PET-OMAD-S (machine-learned potential) predicts that Ba2SrGa3 in P-1, #2 has a compression modulus of 22 GPa.
LDA gives KLaS2 in P63/mmc, #194 a compression modulus of 45 GPa.
SevenNet-l3i5 (machine-learned potential) gives Mg4Pt2GaGe in P-6m2, #187 a compression modulus of 81 GPa.
PET-OMAD-S (machine-learned potential) predicts that CaAu2In in Fm-3m, #225 has a compression modulus of 74 GPa.
HSE06 predicts that HfNb2N in P4/nmm, #129 has a compression modulus of 212 GPa.
PBEsol gives SrAuSi2P3 in P21/m, #11 a compression modulus of 44 GPa.
PBEsol predicts that Y2Se2S in P-1 has a compression modulus of 47 GPa.
MACE-MPA-0 (machine-learned potential) gives Mn5Fe3N2 in I4/mmm, #139 a compression modulus of 156 GPa.
As measured, GaSb (F-43m) at ambient pressure has a bulk modulus of 56.14 GPa (298 K, isothermal). PBEsol predicts that zinc-blende GaSb in F-43m (at 3 GPa) has a compression modulus of 67 GPa.
PBEsol predicts that Ag2Ge2Si2As5P in P1, #1 has a compression modulus of 70 GPa.
PBEsol gives PdNiCuAl in I-4m2, #119 a compression modulus of 184 GPa.
PET-OMat-S (machine-learned potential) gives AgLaRu2Ge2 in P4mm, #99 a compression modulus of 98 GPa.
PBEsol predicts that Ba5Bi2OS in P4/mmm, #123 has a compression modulus of 37 GPa.
PBEsol gives TiSe in P-6m2 a compression modulus of 129 GPa.
SevenNet-0 (machine-learned potential) predicts that MgZnHf4In6 in C2/m, #12 has a compression modulus of 85 GPa.
HSE06 gives TaWSi2 in Amm2, #38 a compression modulus of 225 GPa.